Computed values

- tetragonal As4Ga2MgSn (I-42m): HSE06 + SOC intrinsic carrier concentration at 600 K 1.9e+14 cm⁻³, intrinsic carrier concentration at 900 K 1.5e+16 cm⁻³
- cubic Ag3FO4Se (P-43m): HSE ε_∞ 3.47, refractive index (RI) 1.86, optical anisotropy Δn 0.000, R (below E_g) 0.091, α_e 14.3 Å³ per formula unit